1. pseudomorphic Al0.25Ga0.75N on GaN(0001), Al atom (bonded to 1 H at 1.76 Å and 4 N at 1.93 to 2.00 Å; bonded to the added H; 1.6 Å into the Al0.25Ga0.75N from the interface at the Ga face (0001) of GaN) at interstitial H (charge -1; 2.3 Å into the Al0.25Ga0.75N from the interface at the Ga face (0001) of GaN) in a stack: HSE06 ΔSCF (remark: atoms' shifts narrowly missed their lab check; one small model of the interface; the alloy is an ordered stand-in; the frozen core made Al's shifts 12% off in test molecules) defect-induced shift in the Al 2p binding energy of the same atom -0.65 eV
2. amorphous InGaZn4O7 with an amorphous Al2O3 overlayer, Al atom (bonded to 5 O at 1.80 to 1.98 Å; 2.0 Å from the defect's centre; at the interface) at an O vacancy (charge +2; 0.1 Å into the amorphous Al2O3 from the interface) in a stack: r²SCAN ΔSCF on HSE06 geometries (remark: atoms' shifts narrowly missed their lab check; one small model of the interface; includes a wider rearrangement of the stack; the frozen core made Al's shifts 12% off in test molecules) ΔBE(Al 2p) vs. the interior mean of defect-free amorphous Al2O3 0.97 eV
3. rhombohedral lanthanum aluminate (No. 167), nearest-neighbor V_Al–V_O pair, charge -3, atom: Al with 5 O at 1.91 to 1.92 Å, 1.9 Å from the defect: HSE06 ΔSCF on r²SCAN geometries (remark: such values missed their lab check, which had only other elements) ΔEB(Al 2p) relative to the perfect crystal -1.12 eV
4. zinc-blende ZnSe (F-43m), Al on Zn's site next to Li on Zn's site, charge 0, atom: Al with 4 Se at 2.37 to 2.42 Å, part of the defect: HSE06 ΔSCF on r²SCAN geometries (remark: such values missed their lab check, which had only other elements) Al 2p binding energy minus that of aluminum substituting for zinc in charge state +1 -0.39 eV
5. amorphous InGa3Zn2O8 with an amorphous Al2O3 overlayer, Al atom (bonded to 4 O at 1.73 to 1.80 Å; 3.3 Å from the defect's centre; 2.2 Å into the amorphous Al2O3 from the interface) at an O vacancy (charge 0; 1.2 Å into the amorphous Al2O3 from the interface) in a stack: PBEsol ΔSCF on HSE06 geometries (remark: atoms' shifts narrowly missed their lab check; one small model of the interface; includes a wider rearrangement of the stack; atoms move off their sites; the frozen core made Al's shifts 12% off in test molecules) ΔBE(Al 2p) vs. the interior mean of defect-free amorphous Al2O3 -0.26 eV, Al 2p core-level shift in the initial-state approximation, relative to the average for atoms inside the amorphous Al2O3 in the absence of the defect -0.18 eV, final-state shift ΔEFS(Al 2p) vs. the mean line inside a-Al2O3 without the defect -0.08 eV
6. amorphous SiO2 with an amorphous Al2O3 overlayer, Al atom (bonded to 4 O at 1.72 to 1.80 Å; 2.0 Å from the defect's centre; 3.2 Å into the amorphous Al2O3 from the interface) at an O vacancy with added 2 H (charge +4; 2.4 Å into the amorphous Al2O3 from the interface) in a stack: HSE06 ΔSCF (remark: atoms' shifts narrowly missed their lab check; one small model of the interface; includes a wider rearrangement of the stack; an unsure alignment; atoms move off their sites; the passivant doesn't stay bonded at the defect; the frozen core made Al's shifts 12% off in test molecules) ΔBE(Al 2p) vs. the interior mean of defect-free amorphous Al2O3 1.64 eV
7. aluminum arsenide (AlAs), nearest-neighbor V_As–H_i pair, charge 0, atom: Al with 3 As at 2.47 to 2.65 Å and 1 Al at 2.95 Å, 2.1 Å from the defect: HSE06 ΔSCF on r²SCAN geometries (remark: such values missed their lab check, which had only other elements; one k-point can split like atoms by about 0.3 eV) ΔEB(Al 2p) relative to the perfect crystal -0.13 eV
8. Al2O3/Al0.25Ga0.75N(0001) stack, Al atom (bonded to 4 O at 1.74 to 1.85 Å; 3.3 Å from the defect's centre; 4.8 Å into the amorphous Al2O3 from the interface at the Ga face (0001) of Al0.25Ga0.75N) at interstitial H (charge +1; 4.9 Å into the amorphous Al2O3 from the interface at the N face (000-1) of Al0.25Ga0.75N) in a stack: r²SCAN ΔSCF on HSE06 geometries (remark: atoms' shifts narrowly missed their lab check; one small model of the interface; the glass has partly ordered; the frozen core made Al's shifts 12% off in test molecules; includes this model's interface dipole) Al 2p core-level shift (CLS) from the mean binding energy inside the Al0.25Ga0.75N in the absence of the defect 1.98 eV
9. Al2O3/Ge(001) interface, Al atom (bonded to 5 O at 1.79 to 1.98 Å; 3.4 Å from the defect's centre; 2.9 Å into the amorphous Al2O3 from the interface) at a Ge dangling bond (backed by three Ge) (charge +1; 0.3 Å into the Ge from the interface) in a stack: r²SCAN ΔSCF on HSE06 geometries (remark: atoms' shifts narrowly missed their lab check; one small model of the interface; includes a wider rearrangement of the stack; the frozen core made Al's shifts 12% off in test molecules) ΔBE(Al 2p) vs. the interior mean of defect-free amorphous Al2O3 0.52 eV
10. Si2N2O (Cmc21), Al on Si's site next to P on Si's site, charge 0, atom: Al with 1 O at 1.77 Å and 3 N at 1.81 to 1.82 Å, part of the defect: HSE06 ΔSCF on r²SCAN geometries (remark: such values missed their lab check, which had only other elements) Al 2p binding energy minus that of aluminum substituting for silicon in charge state -1 1.02 eV
11. cubic Y2O3 (Ia-3), Al on Y's site next to Ca on Y's site, charge -1, on the Y site with 6 O at 2.25 to 2.33 Å, atom: Al with 4 O at 1.85 to 1.88 Å, part of the defect: r²SCAN ΔSCF (remark: such values missed their lab check, which had only other elements) Al 2p binding energy minus that of aluminum substituting for yttrium in charge state 0 -0.39 eV, initial-state contribution to the Al 2p core-level shift relative to substitutional Al on the Y site in charge state 0 -0.41 eV, final-state contribution to the Al 2p core-level shift relative to Al on the Y site in charge state 0 0.02 eV
12. hafnium silicate (HfSiO4) (No. 141), nearest-neighbor Al_Si–Ti_Hf pair, charge -1, atom: Al with 4 O at 1.72 to 1.75 Å, part of the defect: r²SCAN ΔSCF (remark: such values missed their lab check, which had only other elements) Al 2p binding energy minus that of aluminum substituting for silicon in charge state -1 0.18 eV, initial-state contribution to the Al 2p core-level shift relative to substitutional Al on the Si site in charge state -1 0.24 eV, final-state contribution to the Al 2p core-level shift relative to Al on the Si site in charge state -1 -0.06 eV
13. corundum (alumina), nearest-neighbor Ga_Al–La_Al pair, charge -2, atom: Al with 6 O at 1.86 to 1.96 Å, 2.9 Å from the defect: PBEsol ΔSCF on r²SCAN geometries (remark: such values missed their lab check, which had only other elements) ΔEB(Al 2p) relative to the perfect crystal -1.08 eV
14. beta-silicon nitride, nearest-neighbor Al_Si–Ti_Si pair, charge -1, atom: Al with 4 N at 1.82 to 1.83 Å, part of the defect: PBEsol ΔSCF on r²SCAN geometries (remark: such values missed their lab check, which had only other elements) Al 2p binding energy minus that of aluminum substituting for silicon in charge state -1 0.02 eV
15. amorphous Al2O3 capacitor with Mo(110) electrodes and 6.2 excess O atoms per nm², Al atom (bonded to 4 O at 1.78 to 1.90 Å and 1 Mo at 3.14 Å; 2.2 Å from the defect's centre; 2.4 Å into the amorphous Al2O3 from the electrode's outer plane) at an O vacancy (1.2 Å outside the electrode's outer plane) in a stack: r²SCAN ΔSCF (remark: atoms' shifts narrowly missed their lab check; one small model of the interface; the stack has a lower, rebuilt form; the shift's zero is unsure by a few tenths of an eV; the frozen core made Al's shifts 12% off in test molecules) Al 2p binding energy shift with respect to the average in defect-free amorphous Al2O3 at 3–5.5 Å from the metal -1.14 eV
16. a-Al2O3/1L-MoS2 heterostructure, Al atom (bonded to 3 O at 1.68 to 1.92 Å and 1 F at 1.77 Å; bonded to the added F; 2.5 Å into the amorphous Al2O3 from the interface) at an O dangling bond (backed by two Al) with F in place of the O (charge 0; 2.0 Å into the amorphous Al2O3 from the interface) in a stack: PBEsol ΔSCF on HSE06+D3(BJ) geometries (remark: atoms' shifts narrowly missed their lab check; one small model of the interface; the frozen core made Al's shifts 12% off in test molecules) ΔBE(Al 2p) vs. the interior mean of defect-free amorphous Al2O3 0.39 eV, Al 2p core-level shift in the initial-state approximation, relative to the average for atoms inside the amorphous Al2O3 in the absence of the defect 0.19 eV, final-state shift ΔEFS(Al 2p) vs. the mean line inside a-Al2O3 without the defect 0.20 eV
17. amorphous Al2O3 with an amorphous ZrO2 overlayer, Al atom (bonded to 4 O at 1.74 to 1.81 Å; 2.8 Å from the defect's centre; 1.7 Å into the amorphous Al2O3 from the interface) at an O vacancy (charge 0; 0.9 Å into the amorphous Al2O3 from the interface) in a stack: r²SCAN ΔSCF on HSE06 geometries (remark: atoms' shifts narrowly missed their lab check; one small model of the interface; includes a wider rearrangement of the stack; the frozen core made Al's shifts 12% off in test molecules) defect-induced shift in the Al 2p binding energy of the same atom 0.05 eV
18. amorphous InGaZnO4 with an amorphous Al2O3 overlayer, Al atom (bonded to 5 O at 1.75 to 2.06 Å; 2.1 Å from the defect's centre; 5.1 Å into the amorphous Al2O3 from the interface) at an O vacancy (charge +2; 4.3 Å into the amorphous Al2O3 from the interface) in a stack: r²SCAN ΔSCF on HSE06 geometries (remark: atoms' shifts narrowly missed their lab check; one small model of the interface; includes a wider rearrangement of the stack; the frozen core made Al's shifts 12% off in test molecules) defect-induced shift in the Al 2p binding energy of the same atom 1.00 eV
19. hexagonal lanthanum oxide (No. 164), nearest-neighbor Al_La–Hf_La pair, charge -1, atom: Al with 4 O at 1.77 to 1.84 Å, 1 Hf at 3.14 Å and 2 La at 3.23 Å, part of the defect: r²SCAN ΔSCF (remark: such values missed their lab check, which had only other elements) Al 2p binding energy minus that of aluminum substituting for lanthanum in charge state 0 -0.22 eV, initial-state contribution to the Al 2p core-level shift relative to substitutional Al on the La site in charge state 0 -0.10 eV, final-state contribution to the Al 2p core-level shift relative to Al on the La site in charge state 0 -0.12 eV
20. TaN(001)/a-Al2O3/TaN(001) MIM structure with 4.8 added oxygen atoms per nm², Al atom (bonded to 5 O at 1.93 to 2.13 Å and 1 C at 1.94 Å; bonded to the added C; 4.0 Å into the amorphous Al2O3 from the electrode's outer plane) at C on O's site (2.1 Å into the amorphous Al2O3 from the electrode's outer plane) in a stack: r²SCAN ΔSCF (remark: atoms' shifts narrowly missed their lab check; one small model of the interface; the stack has a lower, rebuilt form; the frozen core made Al's shifts 12% off in test molecules) defect-induced shift in the Al 2p binding energy of the same atom -1.09 eV
21. Si3N4 on the polar faces of Al0.25Ga0.75N, Al atom (bonded to 1 H at 1.76 Å and 4 N at 1.94 to 1.99 Å; bonded to the added H; 4.0 Å into the Al0.25Ga0.75N from the interface at the N face (000-1) of Al0.25Ga0.75N) at interstitial H (charge -1; 4.6 Å into the Al0.25Ga0.75N from the interface at the N face (000-1) of Al0.25Ga0.75N) in a stack: PBEsol ΔSCF on HSE06 geometries (remark: atoms' shifts narrowly missed their lab check; one small model of the interface; the frozen core made Al's shifts 12% off in test molecules) Al 2p core-level shift (CLS) from the mean binding energy inside the Al0.25Ga0.75N in the absence of the defect -0.49 eV, Al 2p initial-state shift with respect to the average binding energy in the interior of the Al0.25Ga0.75N without the defect -0.42 eV, Al 2p final-state shift vs. the average peak position in the interior of the pristine Al0.25Ga0.75N -0.07 eV
22. Al2O3/4H-SiC(0001), Al atom (bonded to 4 O at 1.71 to 1.78 Å; 3.0 Å from the defect's centre; 5.8 Å into the amorphous Al2O3 from the interface at the Si face (0001) of 4H-SiC) at an O vacancy (charge +2; 2.9 Å into the amorphous Al2O3 from the interface at the Si face (0001) of 4H-SiC) in a stack: r²SCAN ΔSCF on HSE06 geometries (remark: atoms' shifts narrowly missed their lab check; one small model of the interface; includes a wider rearrangement of the stack; atoms move off their sites; the frozen core made Al's shifts 12% off in test molecules) ΔBE(Al 2p) vs. the interior mean of defect-free amorphous Al2O3 0.19 eV
23. aluminum nitride (AlN), nearest-neighbor Ge_Al–O_N pair, charge -2, atom: Al with 1 O at 1.78 Å and 3 N at 1.88 Å, 1.8 Å from the defect: PBEsol ΔSCF on r²SCAN geometries (remark: such values missed their lab check, which had only other elements) ΔEB(Al 2p) relative to the perfect crystal -0.44 eV
24. amorphous HfO2 on amorphous Al2O3, Al atom (bonded to 1 H at 1.77 Å and 4 O at 1.81 to 1.87 Å; bonded to the added H; 5.3 Å into the amorphous Al2O3 from the other interface) at interstitial H (charge -1; 4.7 Å into the amorphous Al2O3 from the interface) in a stack: r²SCAN ΔSCF on HSE06 geometries (remark: atoms' shifts narrowly missed their lab check; one small model of the interface; the frozen core made Al's shifts 12% off in test molecules) defect-induced shift in the Al 2p binding energy of the same atom -0.31 eV
25. bixbyite In2O3(001) capped with amorphous Al2O3, Al atom (bonded to 4 O at 1.72 to 1.90 Å and 1 Cl at 2.43 Å; bonded to the added Cl; 0.8 Å into the amorphous Al2O3 from the interface) at an O vacancy with added Cl (charge +1; 2.1 Å into the amorphous Al2O3 from the interface) in a stack: PBEsol ΔSCF on HSE06 geometries (remark: atoms' shifts narrowly missed their lab check; one small model of the interface; includes a wider rearrangement of the stack; the frozen core made Al's shifts 12% off in test molecules) defect-induced shift in the Al 2p binding energy of the same atom 0.47 eV, ΔEB^initial(Al 2p) vs. the same atom without the defect 0.58 eV, final-state contribution to the Al 2p core-level shift relative to the same atom without the defect -0.11 eV